{"formula": "trigonal aluminum telluride Al2Te3", "sg": "P-3m1", "xc": "LDA", "mean atomic volume [A^3/atom]": 26.2}
{"formula": "cubic Mo-Ga compound MoGa7", "sg": "Fm-3m", "xc": "PET-OMat-S (machine-learned potential)", "mean atomic volume [A^3/atom]": 16.4}
{"formula": "triclinic vanadium iron lead oxide V2Fe7Pb4O17", "sg": "P1", "xc": "PBE+U", "mean atomic volume [A^3/atom]": 13.4}
{"formula": "tetragonal lead tin titanium oxide Pb2SnTiO6", "sg": "P4mm", "xc": "GGA-PBE", "mean atomic volume [A^3/atom]": 13.8}